DFT results

r²SCAN run on monoclinic Al₃VO₆ (space group Cm) (remark: doubtful: the cell and its end members may not have kept one structure) finished: mixing enthalpy with respect to C2/m Al₂O₃ and C2/m V₂O₃ = 17.22 meV per atom